Computed values

Calculations on the reaction iPrOH → OiPr* + H* (by O-H scission, opening one of the surface's Si-N bonds; iPrOH = isopropanol) on non-crystalline Si3N4 with 4.3 surface NH2 and 4.3 surface NH per square nanometer (in-plane cell area 1.16 nm²) with r2SCAN+rVV10 (remark: its edge-sharing tetrahedra may be unusually reactive; one patch of a glass that a learned potential made; the slab has a lower form) yield a H-N distance of the bond formed in the reaction, in the product geometry of 1.01 Å and an O-Si distance of the bond formed in the reaction, in the product geometry of 1.66 Å. Calculations on the reaction BuCN → C5H8N* + H* (by C-H scission, with the H going to the surface's N; BuCN = pentanenitrile) on clean TiN (100) facet (in-plane cell area 1.16 nm²) with r2SCAN+rVV10 yield a H-N distance of the bond formed in the reaction, in the product geometry of 1.02 Å.